Formula, Space group, System, Theory, Remark, max. atomic spin moment ms [μB]
monoclinic FeOI, #13, -, optB88-vdW, -, 3.538
tetragonal V4FeTe4 (vanadium iron telluride), #87, -, r2SCAN, -, 2.309
orthorhombic Ce2Cu2O2TeS, #74, -, HSEsol, -, 0.964
cubic intermetallic PuTl3, #221, -, PBEsol, doubtful: the result may have an error that comes from the set-up or the analysis, 5.366
Ce2GeCl2, P-3m1, at 6 GPa, HSE06+D3(BJ), -, 0.976
rhombohedral CrTi5HfN7 (chromium titanium hafnium nitride), #160, -, HSE06, -, 2.376
Ba2MnB2O6, C2/m, spins alternating (010) planes, DD-RSH-CAM, -, 4.687
KFeO6I, P312, at 5 GPa, PBEsol, -, 1.586